According to r2SCAN+rVV10 with HSE06 band edges, YVO4(110) contacted by NbSb2(001) (remark: this method failed a lab check: a barrier's change between two metals on one substrate) has an electron barrier of 0.386 eV and a hole barrier of 4.07 eV.
According to r2SCAN, a BaCu2S2(101) slab [I4_1/amd, No. 141] has a surface energy of 0.45 J/m².